DFT-PBEsol predicts that FeNbO₆Sr₂ (#123) (remark: doubtful) has an average volume per atom of 12.2 Å3/atom. DFT-PBE gives Al₂CoNi (#123) an average volume per atom of 11.9 Å3/atom. PET-OMat-S (machine-learned potential) predicts that Li₄Mn₃NiO₈ (#166) (remark: not the ground state) has an average volume per atom of 9.2 Å3/atom. DFT-PBEsol predicts that Ba3Zr2O7 (I4/mmm) has an average volume per atom of 15.8 Å3/atom.